Compound; Space group; Theory; Result
cubic ZrAu2Zn; Fm-3m, No. 225; r²SCAN; "density 12.86 g/cm³; energy above competing phases -2 meV/atom; cohesive energy 4.01 eV/atom; states at Fermi level 0.38 per eV per atom"
monoclinic Na2Cu2ZrS4; C2/m, No. 12; r2SCAN+rVV10; formation energy -1.23 eV per atom